Simulation summary

| formula | symmetry | system | functional | remark | work function φ [eV] | observed |
|---|---|---|---|---|---|---|
| intermetallic LiAu₃ | - | thin (111)-oriented layer, about 9 Å thick, with mercury in place of the outermost gold | PBEsol | doubtful | 4.45 | - |
| bcc indium metal | - | (110) face, film thickness 5.4 Å | PBE | - | 4.03 | In (tetragonal, I4/mmm): work function = 4.12 eV |
| tetragonal TiNbN₂ (titanium niobium nitride) | I4₁/amd, No. 141 | (001) face, film thickness 6.4 Å | PBE | - | 2.60 | - |
| PdSbTe | P213 | (001) surface, 13.3 Å film | optB86b-vdW | - | 4.75 | - |
| Nb3V | Pmma | (100) surface, 9.6 Å film | r²SCAN | - | 3.59 | - |
| L12 Ni₃Fe | Pm3̄m, No. 221 | (111) face, film thickness 8.1 Å | PW91 | - | 5.11 | - |
| Ru2Pt | Immm | (010) surface, 5.7 Å film | LDA+SOC | - | 5.28 | - |
| rock-salt lanthanum monoantimonide | - | (001) face, film thickness 13.1 Å | PBE | - | 3.76 | - |